Crystal & Case & Method & Remark & Result \\
\hline
gaseous TiOI & name: iodooxotitanium & CCSD(T)//ωB97X-D3(BJ) & not checked against measurements; probably a little low, as the bonds to iodine come out too short & vertical detachment energy of the anion 1.63 eV \\
gaseous TaCl & name: tantalum monochloride & B2GP-PLYP-D3(BJ)//ωB97X-D3(BJ) & not checked against measurements; spin-contaminated; not a one-electron transition, so may not be a spectrum's first strong band & vertical detachment energy of the anion 1.38 eV \\
gaseous Ir(OMe) & name: methoxoiridium & ωB97M-V//ωB97X-D3(BJ) & not checked against measurements; a ground state's spin is unsure; not a one-electron transition, so may not be a spectrum's first strong band & vertical detachment energy of the anion 1.38 eV \\
gaseous YCp & name: (cyclopentadienyl)yttrium & r²SCAN-D4//ωB97X-D3(BJ) & not checked against measurements & vertical detachment energy of the anion 0.88 eV \\
gaseous Mn(MeCp)(CO)2 & name: dicarbonyl(methylcyclopentadienyl)manganese & r²SCAN-D4//ωB97X-D3(BJ) & not checked against measurements & vertical detachment energy of the anion 1.73 eV \\
gaseous ZnO & name: zinc monoxide & CCSD(T)//ωB97X-D3(BJ) & not checked against measurements & vertical detachment energy of the anion 2.37 eV \\
gaseous Ni(CO)3(PMe3) & name: tricarbonyl(trimethylphosphine)nickel & B2GP-PLYP-D3(BJ)//ωB97X-D3(BJ) & not checked against measurements; the double hybrid and the other functionals disagree; spin-contaminated; the ion is at best metastable & vertical detachment energy of the anion -0.26 eV \\
gaseous OsF3 & name: osmium trifluoride & B2GP-PLYP-D3(BJ)//ωB97X-D3(BJ) & not checked against measurements; includes a large, rough spin-orbit shift; not a one-electron transition, so may not be a spectrum's first strong band & vertical detachment energy of the anion 3.02 eV \\
gaseous IrCp(CO)(SMe2) & name: carbonyl(cyclopentadienyl)(dimethyl sulfide)iridium & B2GP-PLYP-D3(BJ)//ωB97X-D3(BJ) & not checked against measurements; the ion is at best metastable & vertical photodetachment energy of the anion (loosely associated fragments) 2.23 eV \\
gaseous Ru(PF3)3 & name: tris(trifluorophosphine)ruthenium & r²SCAN-D4//ωB97X-D3(BJ) & not checked against measurements & vertical detachment energy of the anion 3.19 eV \\
gaseous PdH2 & name: palladium dihydride & ωB97M-V//ωB97X-D3(BJ) & not checked against measurements; spin-contaminated & vertical detachment energy of the anion 2.64 eV \\
gaseous Me2S2 & name: dimethyl disulfide & CCSD(T)//ωB97X-D3(BJ) & not checked against measurements; spin-contaminated & vertical detachment energy of the anion 1.66 eV \\
gaseous GaH(NH3) & name: amminehydridogallium & ωB97M-V//ωB97X-D3(BJ) & not checked against measurements; the ion is at best metastable & vertical photodetachment energy of the anion (loosely associated fragments) 0.22 eV \\
gaseous Mo(tBu)Cl5 & name: (tert-butyl)pentachloromolybdenum & r²SCAN-D4//ωB97X-D3(BJ) & not checked against measurements; lacks the spin-orbit correction & E(neutral) − E(anion) at the rearranged anion geometry 2.22 eV \\
gaseous CH2NH2 & name: aminomethyl radical & B2GP-PLYP-D3(BJ)//ωB97X-D3(BJ) & not checked against measurements; the ion is at best metastable & vertical detachment energy of the anion 0.25 eV \\
gaseous RuHF & name: fluorohydridoruthenium & ωB97M-V//ωB97X-D3(BJ) & not checked against measurements & vertical detachment energy of the anion 2.06 eV \\
gaseous RhS2 & name: rhodium disulfide & PBE0-D3(BJ)//ωB97X-D3(BJ) & not checked against measurements; a ground state's spin is unsure; lacks the spin-orbit correction & vertical detachment energy of the anion 2.84 eV \\
gaseous AuMe3(PMe3) & name: trimethyl(trimethylphosphine)gold & PBE0-D3(BJ)//ωB97X-D3(BJ) & not checked against measurements; the ion is at best metastable & vertical photodetachment energy of the anion (loosely associated fragments) 1.79 eV \\
gaseous CH2FCl & name: chlorofluoromethane & r²SCAN-D4//ωB97X-D3(BJ) & not checked against measurements; not a one-electron transition, so may not be a spectrum's first strong band & vertical photodetachment energy of the anion (loosely associated fragments) 3.56 eV \\
gaseous RhOF2 & name: difluorooxorhodium & B2GP-PLYP-D3(BJ)//ωB97X-D3(BJ) & not checked against measurements; the double hybrid and the other functionals disagree; spin-contaminated; an electronic state is unsure & vertical detachment energy of the anion 4.70 eV \\
gaseous IrF(NH2) & name: amidofluoroiridium & B2GP-PLYP-D3(BJ)//ωB97X-D3(BJ) & not checked against measurements & vertical detachment energy of the anion 2.28 eV \\
gaseous Sb(NMe2) & name: (dimethylamido)antimony & r²SCAN-D4//ωB97X-D3(BJ) & not checked against measurements & vertical detachment energy of the anion 1.01 eV \\
gaseous ScH & name: scandium monohydride & r²SCAN-D4//ωB97X-D3(BJ) & not checked against measurements & vertical detachment energy of the anion 0.73 eV \\
gaseous ZrMeF & name: fluoro(methyl)zirconium & ωB97M-V//ωB97X-D3(BJ) & not checked against measurements & vertical detachment energy of the anion 0.90 eV \\